formula & case & functional & remark & result \\
\hline
hydroxylated anatase TiO$_2$(001) with 4.7 terminal OH/nm² & etch step *Ti + *OH + HCl(g) + H2O(g) → *Ti-Cl + H2O(g) + H2O(g) (HCl turning OH into H2O, with H2O as the proton's relay), 1.28 nm² cell & r²SCAN+rVV10 & not checked against measurements & co-adsorption energy of both molecules before reaction (negative if bound) -1.18 eV; reaction energy (from the separated reactants to the separated products) -0.06 eV; reaction energy (from the separated reactants to the adsorbed products, before desorption) -1.62 eV; desorption energy of both gaseous products 1.55 eV \\
(111) surface of silicon with every outermost atom terminated by a single hydrogen atom & etch step (*Si)3Si(OH) + H2O(g) + H2O(g) → (*Si)2Si(OH)2 + *SiH + H2O(g) (H2O breaking the Si-Si back bond, with a second H2O as the proton's relay), 1.15 nm² cell & HSE06-D3(BJ)//r²SCAN+rVV10 & not checked against measurements & co-adsorption energy of both molecules before reaction (negative if bound) -0.86 eV; reaction energy (from the separated reactants to the separated products) 0.06 eV; reaction energy (from the separated reactants to the separated products, at the best site found) -0.03 eV; reaction energy (from the separated reactants to the adsorbed products, before desorption) -0.20 eV; desorption energy of the gaseous product 0.26 eV \\
(111) surface of germanium with every outermost atom terminated by a single hydrogen atom & etch step (*Ge)3GeH + H2O(g) + H2O(g) → (*Ge)3Ge(OH) + H2(g) + H2O(g) (H2O replacing H, with a second H2O as the proton's relay), 1.25 nm² cell & r²SCAN+rVV10 & not checked against measurements & co-adsorption energy of both molecules before reaction (negative if bound) -0.54 eV; reaction energy (from the separated reactants to the separated products) -0.03 eV; reaction energy (from the separated reactants to the adsorbed products, before desorption) -0.42 eV; desorption energy of both gaseous products 0.39 eV \\
amorphous SiO$_2$ with a free OH density of 1.4 nm⁻² & etch step (*O)3Si(OH) + HF(g) + H2O(g) → (*O)2SiF(OH) + *OH + H2O(g) (HF breaking the Si-O back bond, with H2O as the proton's relay), at the Si that starts bonded to O at 1.62, O at 1.63, O at 1.65 and O at 1.66 Å, whose 1.66 Å bond breaks, 1.45 nm² cell & HSE06-D3(BJ)//r²SCAN+rVV10 with a ωB97M-V cluster correction & not checked against measurements; a lower adsorbed state, with the proton already passed, may exist; one patch of a glass that a learned potential made; one site of one small amorphous model; the surface is metastable, as it has a lower form & co-adsorption energy of both molecules before reaction (negative if bound) -1.10 eV \\
β-Si$_3$N$_4$(0001) surface with 6.0 F atoms and 6.0 NH groups per nm² & etch step (*N)2(*NH)SiF + HF(g) + NH3(g) → (*N)2SiF2···*NH2 + NH3(g) (HF adding across the Si-N back bond (to *NH), with NH3 as the proton's relay), 1.50 nm² cell & rev-vdW-DF2//r²SCAN+rVV10 & not checked against measurements & co-adsorption energy of both molecules before reaction (negative if bound) -1.18 eV; reaction energy (from the separated reactants to the separated products) 0.23 eV; reaction energy (from the separated reactants to the adsorbed products, before desorption) -0.22 eV; desorption energy of the gaseous product 0.45 eV \\
GaN(0001) (0.75 ML OH + 0.25 ML H$_2$O, occupying all Ga top sites) & etch step *Ga + *OH + HF(g) + H2O(g) → *Ga-F + H2O(g) + H2O(g) (HF turning OH into H2O, with H2O as the proton's relay), 1.05 nm² cell & r²SCAN+rVV10 & not checked against measurements; other bonds change too; the polar slab has an unscreened field; the surface is metastable, as it has a lower form & co-adsorption energy of both molecules before reaction (negative if bound) -1.44 eV \\
am-HfO$_2$ with 6.7 F per nm² of surface & etch step *HfF4 + *O + HF(g) + HF(g) → *HfF4-F + *O-H + HF(g) (HF splitting its H-F bond over HfF4 and O, with a second HF as the proton's relay), at a site where one Hf atom starts bonded to O at 1.96, O at 2.03, O at 2.03, F at 2.16, F at 2.18, F at 2.25, F at 2.43 Å, 1.19 nm² cell & ωB97M-V//r²SCAN+rVV10 & not checked against measurements; one patch of a glass that a learned potential made; one site of one small amorphous model; the surface is metastable, as it has a lower form & co-adsorption energy of both molecules before reaction (negative if bound) -1.61 eV \\
Si$_{0.5}$Ge$_{0.5}$(100)-(2×1) surface, each dimer atom capped by one H & etch step (*Ge)2(*SiH)GeF + HF(g) + H2O(g) → (*Ge)(*SiH)GeF2 + *GeH + H2O(g) (HF breaking the Ge-Ge back bond, with H2O as the proton's relay), 1.22 nm² cell & rev-vdW-DF2//r²SCAN+rVV10 & not checked against measurements; one random arrangement of the alloy & co-adsorption energy of both molecules before reaction (negative if bound) -0.97 eV; reaction energy (from the separated reactants to the separated products) 0.02 eV; reaction energy (from the separated reactants to the adsorbed products, before desorption) -0.39 eV; desorption energy of the gaseous product 0.41 eV \\